formula	symmetry	case	functional	remark	result
the reaction MoF5* → MoF4* + F* on Si-terminated tetragonal MoSi2(112) precovered with 6.5 Cl per nm²	-	1.24 nm² cell	RPBE//rev-vdW-DF2	the surface itself rearranges; the layer rearranges into a higher form than its reference, and a lower one may exist; may include a further rebuilding of the surface; it binds differently on the clean surface	energy of the transition state less that on the clean surface, both relative to the gas 2.82 eV
hydroxylated α-Al₂O₃(0001) slab carrying 15.3 bridging OH groups per square nanometer of surface	-	O atom (in a molecule with no bond to the surface; bonded to H and O; accepting an H bond from O) of intact adsorbed H2O2, adsorbed at a surface density of 0.73 × 10¹⁴ per cm²	r²SCAN on r²SCAN+rVV10 geometries	-	Bader charge of O (ground state) -0.67 e
SiHCl₃(ads) → SiCl₃(ads) + H(ads) on Si-terminated RhSi(011), MnP structure with axes b < a < c, at an F precoverage of 10.1 nm⁻²	-	supercell area of 1.58 nm²	harmonic transition-state theory on optB88-vdW//rev-vdW-DF2	the same calculation in rev-vdW-DF2 missed its lab check on clean surfaces' barriers; the layer has a lower arrangement that the search missed; the surface itself rearranges; counts from the reactant's rearranged layer; the top may be too high, as its layer is in a higher form than the reactant's; may include a further rebuilding of the surface; any barrier to entering the layer is left out; may be too fast, as any rise to the separated fragments isn't counted	log10 of the reaction probability per collision from the gas (300 °C, if the layer doesn't block it) -6.2
amorphous In-Zn oxide (In:Zn = 2:1)	-	O atom (bonded to 3 In and 1 Zn; 2.95 Å from the defect) at interstitial H (charge +1; as a hydroxyl; nearest metals In at 2.6 Å, Zn at 2.6 Å, In at 2.7 Å, In at 2.7 Å and In at 3.0 Å)	DFT (r2SCAN)	such values missed their lab check; a learned potential made the glass; includes a lasting rearrangement of the glass	quadrupole coupling C_Q of ¹⁷O 1.93 MHz; field-gradient asymmetry η 0.15
O vacancy in the vicinity of the a-Al₂O₃/a-HfO₂ interface	-	0.9 Å from interface 1 in a-HfO₂, coordinated by 1 Al and 2 Hf	DFT (r2SCAN)	one site in one model; a metastable level in HSE06; a nearby site is lower; a lower state of another sort isn't counted; the same calculation in HSE06 missed its lab check	transition level above valence band of amorphous HfO2 (+1/0) 2.46 eV
amorphous In-Ga-Zn oxide (In:Ga:Zn = 2:3:1)	-	O atom (of a hydroxyl; neighbours Ga at 2.01 Å (which has 5 O), In at 2.18 Å (6 O), In at 2.38 Å (6 O); H at 0.972 Å; 0.97 Å from the defect) at interstitial H (charge +1; as a hydroxyl; nearest metals Ga at 2.5 Å, In at 2.6 Å, In at 2.8 Å, In at 2.8 Å and In at 3.1 Å), 1 eV broadening, energy scale calibrated to ZnO's measured peak	r²SCAN with a full core hole	not checked against measurements; a learned potential made the glass	peak cross-section of the O K-edge absorption (1st of 2 peaks) 1.60 Mb; peak cross-section of the O K-edge absorption (2nd of 2 peaks) 0.93 Mb
antiferrodistortive SrTiO₃	-	F–Mg defect pair (F_O–Mg_Ti), charge 0, spin 1/2, on the O site with 4 Sr and 2 Ti at a mean 2.49 Å, about C1 symmetry, nucleus: Ti with 6 O at 1.85 to 2.09 Å, 2.02 Å from the atom with the most spin	hybrid DFT (HSE06)	this charge is never the stable one; some of the distortion may be the host's own	net p spin on the atom (in its PAW sphere) -0.004 electrons; net d spin on the atom (in its PAW sphere) -0.031 electrons
monoclinic ZrO2	P21/c	Ga on Zr's site next to interstitial F, in its lowest form at each charge	DD-r²SCAN	not checked against measurements	relaxation volume (charge -2, Fermi level at the valence band top) -2.0 Å³; relaxation volume (charge -2, Fermi level at the conduction band bottom) -2.6 Å³; slope of the formation energy with tensile biaxial strain in the (001) plane (charge -2, Fermi level at the valence band top) 105 meV/%; slope of the formation energy with tensile strain under uniaxial stress along [100] (charge -2, Fermi level at the valence band top) 45 meV/%
first transition state in the aqueous cleavage of the Si-C bond of Si(OH)3-CH2Si(OH)3 (a cluster model of SiC or SiCO) by F⁻	-	3 further explicit waters, etchant at 1 mol/L, associative path; at this point: Si-F forms	ωB97M-V/SMD//B3LYP-D4	-	Si-C Wiberg bond order (bond to the leaving group) 0.75; intrinsic atomic orbital charge on the central Si 1.81 e; intrinsic atomic orbital charge on the leaving C -1.19 e; Si-F Wiberg bond order (forming bond) 0.24
H-terminated Ge(111) (one H per top Ge atom) with 7.2 H per nm² replaced by F	-	1.25 nm² supercell	r²SCAN+rVV10	-	mean Bader charge (added F bonded to 1 Ge) -0.69 e; mean F-Ge bond length (added F bonded to 1 Ge) 1.735 Å
isolated slab with 6 metal-atom layers built from bulk antipolar Pbca ZrO₂ in the (001) orientation	-	orientation referred to a 10.1 Å × 5.3 Å × 5.1 Å cell, uncovered faces, each 53 Å² cell containing 2 La in place of central-layer Zr plus 1 O vacancy	PBEsol on r²SCAN+rVV10 geometries	not checked against measurements; the doped film is only metastable	solution energy (taking up hexagonal La2O3 and giving off monoclinic ZrO2) 0.259 eV per La; magnitude of the change on doping in the vacuum-level step 0.44 eV
Si-doped InAlP₂ (P4̅m2), 6.25% Si_P, 1.4×10²¹ cm⁻³	-	atomically ordered alloy, neutral dopants on a regular lattice, r2SCAN cell of the dopant-free crystal, SOC off	LAK on r²SCAN geometries	not checked against measurements	dopant scattering potential for holes (rms matrix element times cell volume, between states 0.78 Å⁻¹ apart and 0.21 eV from the band edge) 190 eV Å³
amorphous multicomponent oxide with In, Ga and Zn cations in a mole ratio of 3:2:1	-	O atom (of those within 4 Å) whose 1s level changes most at an O vacancy (charge 0)	LAK on r²SCAN geometries	such values missed their lab check; a learned potential made the glass; some sites may ionize in a larger cell; some sites aren't minima in HSE06; some sites include a lasting rearrangement of the glass	size of the quadrupole coupling C_Q of ¹⁷O (mean over the 7 sites where it's bonded to 1 In, 1 Ga and 1 Zn) 4.58 MHz
subsurface phosphorus occupying an interstitial position in Ir(100)	-	P: 1.7 at./nm², strongest-binding site 2.15–4.3 Å deep	rev-vdW-DF2	the real surface reconstructs, unlike this one; a host atom moved far off its site	height of P above the clean surface's top atoms -2.60 Å; distance from P to the nearest Ir 2.16 Å; Bader charge of P 0.46 e
H₃PO₄-facilitated splitting of the Si–N linkage of Si(OH)₃-NHSi(NH₂)₃ (a molecular model of silicon nitride) by water in aqueous media	-	3 additional explicit water molecules, 1 M etchant, associative mechanism	ωB97M-V/C-PCM//B3LYP-D4	this method missed its lab check	Gibbs energy of the reactant complex relative to the separated reactants (25 °C) -18.3 kJ/mol; Gibbs energy of the first transition state relative to the separated reactants (Si-O forms, 25 °C) 27.1 kJ/mol; Gibbs energy of the first intermediate relative to the separated reactants (adduct, 25 °C) 23.8 kJ/mol; Gibbs energy of the second intermediate relative to the separated reactants (adduct, 25 °C) 50.4 kJ/mol; Gibbs energy of the third transition state relative to the separated reactants (H transfer, 25 °C) 44.1 kJ/mol; Gibbs energy of the third intermediate relative to the separated reactants (adduct, 25 °C) 29.3 kJ/mol
reactant complex of the gas-phase abstraction Al(CH3CH(CH3)O)(CH3)2 + H → Al(CH3CH(CH2)O)(CH3)2 + H2	-	calculated as a doublet	r²SCAN-D4//ωB97X-D3(BJ)	not checked against measurements	enthalpy at 298 K relative to the separated reactants -50.1 kJ/mol
amorphous In-Zn-O with In:Zn = 1:5	-	O atom (bonded to 4 Zn; 3.02 Å from the defect) at an O vacancy (charge 0; the missing O was bonded to 1 In and 3 Zn; nearest metals Zn at 1.7 Å, Zn at 1.9 Å, Zn at 2.0 Å, In at 2.6 Å and Zn at 3.1 Å)	HSE06 on r²SCAN geometries	such values missed their lab check; a learned potential made the glass; it may ionize in a larger cell	quadrupole coupling C_Q of ¹⁷O 2.84 MHz
amorphous In-Ga-O with In:Ga = 1:2	-	O atom (neighbours Ga at 1.82 Å (which has 4 O), Ga at 1.84 Å (4 O), In at 2.52 Å (6 O)), undefected host, quenched structure no. 7, broadening width 1 eV, energies corrected to reproduce the experimental peak in ZnO	LAK with a full core hole on r²SCAN geometries	not checked against measurements; a learned potential made the glass	peak cross-section of the O K-edge absorption (1st of 2 peaks) 0.90 Mb; peak cross-section of the O K-edge absorption (2nd of 2 peaks) 1.16 Mb
protolytic elimination of CH₄ from Ta(CH₃)₂Cl₂I + HI to form Ta(CH₃)Cl₂I₂ in the gas phase	-	-	PBE0-D3(BJ)//ωB97X-D3(BJ)	the same calculation in ωB97M-V missed its lab check on activation energies	activation enthalpy at 298 K (from separated reactants, singlet path) 24.0 kJ/mol
NbB₂	P6/mmm	Mg diffusion via vacancies, replacing niobium, with a niobium-site vacancy as its partner	DFT (r2SCAN)	-	Bader charge of Mg (in the lowest state) 1.69 e; magnetic moment of Mg (in the lowest state) 0 μB; relaxation volume (in the lowest state) -5.1 Å³; shortest Mg-B distance (in the lowest state) 2.43 Å; shortest Mg-Nb distance (in the lowest state) 3.10 Å
bilayer of HfSSe (Se-Hf-S from the bottom) on GaSe midway between AbbA BcA and AbbA CaB stacking	-	site letters run upward, cations lowercase and anions uppercase, layers constrained to equal in-plane lattice constants	HSE06-D3(BJ) on r²SCAN+rVV10 geometries	not checked against measurements	electrostatic potential step (vacuum above minus below) 45.7 mV
CHCCHCO adsorbed on Al/Ru-terminated RuAl(110)	-	-	r²SCAN+rVV10//rev-vdW-DF2	the same calculation in rev-vdW-DF2 missed its lab check on binding energies; the slab's lower magnetic state isn't used	harmonic free energy of adsorption at 10 Pa (200 °C) -3.25 eV; harmonic free energy of adsorption at 10 Pa (300 °C) -2.93 eV; harmonic free energy of adsorption at 10 Pa (400 °C) -2.61 eV
SiH2CH3 adsorbed on Si-terminated NiSi2(111) precovered with 15.6 Si per nm²	-	1.15 nm² cell	rev-vdW-DF2	the surface itself rearranges; the layer rearranges into a lower form than its reference	shortest bond from adsorbate Si to surface Si 2.35 Å; C-H bond length within the adsorbate 1.10 Å; C-Si bond length within the adsorbate 1.88 Å; Si-H bond length within the adsorbate 1.50 Å
the gas-phase ligand exchange Sn(N(CH3)2)4 + AlCl3 → Sn(N(CH3)2)3Cl + Al(N(CH3)2)Cl2	-	-	ωB97M-V//ωB97X-D3(BJ)	not checked against measurements	reaction enthalpy at 298 K -46.5 kJ/mol; Gibbs energy of reaction at 100 °C and 1 bar -52.7 kJ/mol; Gibbs energy of reaction at 200 °C and 1 bar -54.7 kJ/mol; Gibbs energy of reaction at 300 °C and 1 bar -56.6 kJ/mol; Gibbs energy of reaction at 400 °C and 1 bar -58.6 kJ/mol